Computed values

When an α-In₂Se₃-structured Al₂Se₃ single layer (in a form that is polar, but stacked as AbBaC, on its own relaxed lattice) is calculated with PBEsol (remark: not checked against measurements), the relative energy with respect to the polar structure is 2.25 meV per 5-atom cell.
We ran HISS on a Li(Mg) center in MgO (net spin 1 μB at charge 0 and 0 μB at charge -1) (remark: this method missed its lab check) and found that its acceptor ionization energy (-/0) is 0.84 eV and its acceptor level (-/0) below E_c is 6.97 eV. Measurements on MgO (Fm-3m) find a defect level above the valence band of 0.6 eV (for Li, acceptor on Mg site, hole release energy) and a defect level above the valence band of 0.69 eV (single crystal, for Li, acceptor, Li on Mg site, thermal activation energy, thermally stimulated depolarisation).
We ran DD-r2SCAN on a Sb(La) center in A-type La₂O₃ (net spin 1 μB at charge -1 and 0 μB at charge -2, in a metastable form at charge -1) (remark: one charge is never the lowest (negative U); the host also self-traps holes; such barriers missed their lab check, and real ones can be far lower) and found that its nonradiative hole capture barrier in the Marcus approximation, charge state -2 before capture is 1.62 eV.
We ran rev-vdW-DF2 on an isolated Pt adatom on single-layer MoTe₂ (remark: the same calculation in r2SCAN+rVV10 missed its lab check on barriers) and found that its lowest-barrier direction's hop activation energy is 0.600 eV.
We ran HISS on a nearest-neighbor Al(Si)–Siᵢ pair in Si (net spin 1 μB at charge +2 and 0 μB at charge +1) (remark: it has rearranged away from the named sites; such values missed their lab check) and found that its photoluminescence linewidth at 0 K for recombination of a conduction-band electron with the defect in charge state +2 is 0.05 eV and its FWHM at 0 K of the luminescence from hole capture by a centre of charge +1 is 0.05 eV.
When Ca diffusion via vacancies in NbAl₃ (space group I4/mmm) (on Al's site, paired with a vacancy of Al) is calculated with r²SCAN, the calcium Bader net charge in the minimum-energy state is 1.07 e, the magnetic moment of Ca in the lowest-energy state is 0 μ_B, the defect relaxation volume in the ground state is 11.1 Å³, the closest Ca-Nb contact in the lowest-energy structure is 2.85 Å and the closest Ca-Al contact in the lowest-energy structure is 2.92 Å.
When the band of the rock of CH3 bonded to C (mixed with the C-C stretch of CH2 bonded to C and Si; wag of CH2 bonded to C and Si; one mode per cell) at the reacting site after the step O-H* + Si(nPr)Cl3 → O-Si(nPr)Cl2* + HCl on α-cristobalite SiO₂(101) surface with 4.9 single silanol groups per nm² (1.6 nm² cell) is calculated with r2SCAN+rVV10 (remark: not checked against measurements; the product may have lower forms), the IR intensity per cell with the field normal to the surface is 0.5 km/mol.
When the etch reaction 1/2 Sc2O3(s) + 3 CF3COOH(g) → Sc(CF3COO)3(g) + 1.5 H2O(g) of crystalline Sc₂O₃ (space group Ia-3) is calculated with r2SCAN+rVV10, the overall ΔE per removed atom is 0.76 eV.
We ran PBEsol + Landauer transport on the fcc Ir(111) / 7 atomic planes of N-terminated rock-salt TaN(111) / fcc Ir(111) junction (listed from the bottom up, matched at 4:3:4 surface cells, strained by up to 0.7%, each crystal's close-packed rows turned from the last one's by 30° then 30°, the two leads aligned) (remark: the same calculation in r2SCAN missed its lab check on sharp joins of pure metals; an idealized interface; a layer is distorted or partly rebuilt) and found that its resistance-area product is 28.7 fΩ m², its mean electron reflectance is 98.2 % and its Landauer conductance per unit area is 0.03427 ×10¹⁵ S/m².
When the polar Pca2₁ phase of ZrO₂ with 6.25 cat.% La and compensating vacancies on 1.56% of O sites ((001) film at 0% biaxial strain, one quasi-random Zr30La2O63 cell, uniform polarization reversal with oxygen crossing the cation planes, through Pbcm) is calculated with PBEsol (remark: not checked against measurements), the polarization switching barrier is 129.1 meV per formula unit, the energy difference between the reversed and initial states at fixed dopant positions is 4.5 meV per formula unit and the ½ΔP on switching, c-axis component is 65.9 μC cm⁻².
When a Ru(Ti) center in rutile TiO₂ (charge 0, spin 1, about D2h symmetry, nucleus: O with 2 Ti at 1.91 to 1.97 Å and 1 Ru at 2.00 Å, 2.0 Å from the atom with the most spin, mean of 4 alike) is calculated with PBEsol on HSE06 geometries, the Fermi contact hyperfine coupling a_iso of ¹⁷O is -0.81 MHz, the uniaxial hyperfine constant b of the oxygen-17 nucleus (A∥ = a + 2b) is -4.98 MHz, the ¹⁷O quadrupole coupling constant is -3.50 MHz and the local spin population from Voronoi analysis is 0.061 electrons.
When an In atom (bonded to 5 O; 2.97 Å from the defect) at interstitial H (charge +1; as a hydroxyl; nearest metals In at 2.6 Å, Zn at 2.7 Å, In at 2.8 Å, Zn at 2.9 Å and In at 3.0 Å) in In-Ga-Zn oxide (amorphous, 1:2:1 metal atomic ratio) is calculated with HSE06 on r2SCAN geometries (remark: such values missed their lab check, which had only other elements; a learned potential made the glass; the sign means little, as η is near 1), the ¹¹⁵In NMR quadrupolar coupling parameter C_Q is -275 MHz.
When gaseous Al2(C11H23NO3)2(Me)2 in the saturated vapor over solid Al2(C11H23NO3)2(Me)2 (C11H23NO3 has SMILES COCCN(CC(C)(C)[O-])CC(C)(C)[O-]) (molecular crystal, space group P-1, 1 formula unit per primitive cell) is calculated with rev-vdW-DF2 (remark: this method missed its lab check on differences between like compounds; melting and decomposition are ignored; this method overstates metal-organics' vapor pressures, on average over tenfold; this functional's sublimation energies depend on the pseudopotentials), the vapour-phase mole fraction at the temperature where the vapour pressure reaches 1 Torr is 0.97.
When fluorine substituting for oxygen in amorphous indium gallium zinc oxide (In:Ga:Zn = 2:1:3) (at an O site originally bonded to Zn at 1.85 Å, Zn at 2.10 Å, In at 2.15 Å) is calculated with r²SCAN (remark: a learned potential made the glass; not checked against measurements; one site in one model), the Fermi level, counted upwards from the conduction band minimum, at which the ion takes two electrons and parts into a neutral O vacancy and a distant ion (charge +1) is 0.93 eV.
We ran r²SCAN on an O atom (bonded to 1 Ga and 3 Zn; 3.84 Å from the defect) at an O vacancy holding two H (charge +2; as one H on metal and a hydroxyl; the missing O was bonded to 4 Zn; nearest metals Zn at 1.9 Å, Zn at 2.0 Å, Zn at 2.4 Å, Zn at 2.7 Å and Zn at 3.5 Å) in amorphous Ga-Zn oxide (Ga:Zn = 1:5) (remark: such values missed their lab check; a learned potential made the glass) and found that its ¹⁷O quadrupole coupling C_Q (eQV_zz/h) is 2.46 MHz and its η (EFG) is 0.77.
We ran HSE06 on In substituting for Al near the a-Al₂O₃/a-InGa₃Zn₂O₈ interface (0.0 Å into the amorphous InGa3Zn2O8 from interface 2, at a site bonded to 4 O, Fermi level at the VBM of amorphous InGa3Zn2O8, against tetragonal In and fcc Al) (remark: one site in one model; a hybrid's energy for a metal is a doubtful reference; not checked against measurements) and found that its formation energy of the +1 charge state is 3.24 eV and its formation energy of the 0 charge state is 4.29 eV.
When a C atom (in C9H21O3Ti; bonded to H, O and 2 C; C-O 1.42 Å, C-C 1.52 Å) of the adsorbed product of the step Ti(OiPr)4 → Ti(OiPr)3* + OiPr* on pristine wurtzite ZnO(101̄0) (coverage 0.75 per nm²) is calculated with r2SCAN on r2SCAN+rVV10 geometries (remark: the product may have lower forms), the ground-state QTAIM charge of C is 0.56 e, the Bader atomic charge q(C) in the core-hole final state, hole charge counted is -0.54 e and the ΔN_Bader of the adsorbate (core-hole state minus ground state, overestimates charge transfer) is 0.21.
When the surface reaction SiH₃Cl(ad) → SiH₂Cl(ad) + H(ad) on the Si termination of C54-TiSi₂(111) in the presence of 15.4 preadsorbed F atoms per nm² (1.36 nm² cell) is calculated with harmonic transition-state theory on optB88-vdW//rev-vdW-DF2 (remark: the same calculation in rev-vdW-DF2 missed its lab check on clean surfaces' barriers; the surface itself rearranges; the layer rearranges into a lower form than its reference; the layer has a lower arrangement that the search missed; the barrier may be too high, as the path starts above the reactants' lowest state; counts from the reactant's rearranged layer; the top may be too high, as its layer is in a higher form than the reactant's; may include a further rebuilding of the surface), the log10(k_1/s⁻¹), forward step, T = 200 °C is -12.6, the log10(k_1/s⁻¹), forward step, T = 300 °C is -8.6 and the log10(k_1/s⁻¹), forward step, T = 400 °C is -5.7.
We ran HISS on an O vacancy with added N near the interface of amorphous Al₂O₃ on SnO(001) (1.1 Å into the amorphous Al2O3 from interface 1) (remark: one site in one model; shallow levels aren't counted) and found that its charge state with the lowest formation energy at every Fermi level in the SnO gap is -1 e.
We ran r²SCAN on an O atom (bonded to 4 In; 2.36 Å from the defect) at an O vacancy (charge 0; the missing O was bonded to 4 In; nearest metals In at 1.7 Å, In at 2.0 Å, In at 2.3 Å, In at 2.7 Å and In at 3.4 Å) in amorphous In₂O₃ (a-In₂O₃) (remark: not checked against measurements; a learned potential made the glass; with the core hole its sign may differ) and found that its ΔE_B(O 1s, initial state) with respect to the pristine-film O average is -0.06 eV and its O 1s BE shift (initial state only, same atom, defective minus pristine) is 0.02 eV.
When a Siᵢ center in GeAsSe (space group Pnna) is calculated with r2SCAN+rVV10 with HSE06 band edges (remark: a lower state may be missing; a further charge may be stable), the lowest stable charge state q is -2 e.
We ran HSE06 on an H interstitial near the SiO₂/GaN(11̄00) interface (0.1 Å into the amorphous SiO2 from interface 1, bonded to 1 N at charge +1, bonded to 1 N at charge -1) (remark: one site in one model; the H stays a proton, with its electrons on the stack's own atoms; its depth differs with its charge; this method missed its lab check; includes rebonding) and found that its Franck–Condon (vertical) charge transition level, 0 → +1, above the GaN valence band edge is 1.59 eV, its Franck-Condon relaxation energy in charge state +1 after the vertical transition from 0 is 1.31 eV and its ΔQ between the relaxed geometries of charge states +1 and 0 is 13.3 amu^½ Å.
We ran HSE06 on r2SCAN geometries on an In atom (bonded to 5 O; to 6 O without the defect; 3.99 Å from the defect) at interstitial H (charge -1; as a hydroxyl; nearest metals Ga at 2.6 Å, In at 2.6 Å, In at 2.6 Å, Ga at 3.1 Å and In at 3.2 Å) in amorphous indium-gallium oxide (1:1 In:Ga) (remark: such values missed their lab check, which had only other elements; a learned potential made the glass; it may ionize in a larger cell; metals trap two of the electrons, and in HSE06 such forms are almost never as stable as charge +1; includes a lasting rearrangement of the glass) and found that its ¹¹⁵In NMR quadrupolar coupling parameter C_Q is 306 MHz.
When the reaction AlCl3 → AlCl2* + Cl* (dissociative adsorption) on bare Ge(100), with buckled dimers (p(2×2)) (1.28 nm² cell) is calculated with transition-state theory on r2SCAN+rVV10 (remark: this method missed its lab check on barriers; the saddle may be that of another motion), the log10 of the surface reaction rate constant in s⁻¹, starting from the adsorbed state, at 100 °C is 5.4, the log10 of the surface reaction rate constant in s⁻¹, starting from the adsorbed state, at 200 °C is 7.0, the log10 of the surface reaction rate constant in s⁻¹, starting from the adsorbed state, at 300 °C is 8.0 and the log10 of the surface reaction rate constant in s⁻¹, starting from the adsorbed state, at 400 °C is 8.7.
We ran r²SCAN on wurtzite GaN with Mg on 16.7% of the cation sites and Hf on 16.7% of the cation sites ((0001) film at +2% biaxial strain, one quasi-random Ga32Mg8Hf8N48 cell, uniform polarization reversal through the layered hexagonal structure) (remark: not checked against measurements) and found that its polarization switching barrier is 251.9 meV per formula unit, its energy difference between the reversed and initial states at fixed dopant positions is -0.4 meV per formula unit and its ½ΔP on switching, c-axis component is 110.9 μC cm⁻².
We ran r²SCAN on a Ga atom (bonded to 4 O; 2.65 Å from the defect) at interstitial H (charge -1; as H on metal; nearest metals Zn at 1.6 Å, Ga at 2.2 Å, Ga at 2.6 Å, Ga at 3.0 Å and Zn at 3.1 Å) in In-Ga-Zn oxide (amorphous, 1:1:4 metal atomic ratio) (remark: not checked against measurements; a learned potential made the glass; usually not the lowest form at this charge; includes a lasting rearrangement of the glass; without the cell's charged background, about 0.2 eV higher per unit of positive charge; with the core hole its sign may differ) and found that its ΔE_B(Ga 1s, initial state) with respect to the pristine-film Ga average is 0.14 eV and its Ga 1s BE shift (initial state only, same atom, defective minus pristine) is -0.04 eV.
We ran r²SCAN on a nearest-neighbor B(Al)–Mg(Al) pair in AlN (charge 0, Cs symmetry, local vibrational mode: the 3rd highest of 3, mostly of atoms other than the defect's B, in a phonon gap) (remark: its lab check passed, but had no case like this) and found that its isotopic shift Δν in the harmonic approximation (¹⁰B relative to ¹¹B at the B atom of the defect) is 0.7 cm⁻¹.
When a near-interface Si dangling bond with three O back-bonds at SiO₂/Si(001) (3.1 Å into the amorphous SiO2 from interface 1, total charge 0, reaction: Si• + HF → Si-F + H) is calculated with HSE06 + transition-state theory with a kT/h prefactor (remark: one path at one site in one model; not checked against measurements), the log10(k_f/s⁻¹) with zero-point energy correction at 125 °C is 3.1 and the log10(k_f/s⁻¹) with zero-point energy correction at 400 °C is 7.4.
When an H-occupied O vacancy in amorphous In-W oxide with In:W = 14:1 (mean over sites) is calculated with r²SCAN (remark: a learned potential made the glass; not checked against measurements; only 4 of 12 sites gave a value; in r2SCAN it would probably ionise first at some sites), the lowest single-hop barrier (charge +1, the O about the H rearrange) is 0.41 eV.
We ran HSE06 at r2SCAN's lattice on a nearest-neighbor Mg(Si)–Ti(Si) pair in 4H-SiC (4H polytype, charge 0, C1 symmetry, local vibrational mode: the highest of 4, mostly of atoms other than the defect's Mg, in a phonon gap) (remark: its lab check passed, but had no case like this; the ground state's spin is unsure) and found that its vibrational frequency in the harmonic approximation is 688 cm⁻¹.
We ran LDA on the polar Pca2₁ phase of HfO₂ with 6.25 cat.% Ag and compensating vacancies on 4.69% of O sites (stress-free, one quasi-random Hf30Ag2O61 cell, lowest unconstrained path found for polarization reversal in 32 formula units) (remark: not checked against measurements) and found that its polarization switching barrier is 17.6 meV per formula unit.
When CoSi₂ ALD (thermal, substrate: Si-terminated CoSi₂(111), pulse 1: Co(N,N'-dimethylacetamidinate)2, pulse 2: SiCl₄, pulse 3: H₂) (doses: 10 Pa for 2 s then 100 Pa for 10 s then 100 Pa for 10 s, with 5 s purges, Me-amd: N,N'-dimethylacetamidinate) is calculated with a mean-field microkinetic model on r2SCAN+rVV10//rev-vdW-DF2 (worse than guessing on published processes) (remark: this model missed its lab check; growth from the precursor alone may be false; the precursor already loosens a ligand as it lands; the model has no sink for the precursor's carbon, so any that stays limits growth; the precursor may be bound too weakly, as this method favours another spin; no growth of CoSi2; that may be false, as this functional puts deposition too far uphill), the net Co loading per cycle at T = 100 °C is 0.017 atoms/nm².